With PBEsol, we obtain for K3H2F in Immm (at 3 GPa) a low-frequency dielectric constant of 6.

With PBEsol, we obtain for ZrSi (zirconium monosilicide) in #225 a longitudinal sound velocity v$_{l}$ (polycrystalline) of 5.973 km s⁻¹, a polycrystalline transverse sound velocity of 3.042 km s⁻¹ and a Debye temperature from elastic constants of 379.8 K.

Calculations on the zirconium molybdenum selenide ZrMoSe$_{4}$ in #59 (with the lattice vectors of ZrMoS$_{4}$) with HSE06 yield a calculated energy gap of 0.0 eV.

With HSE06, we obtain for As1 N1 Ti2 in #194 a mean atomic volume of 13 A^3/atom.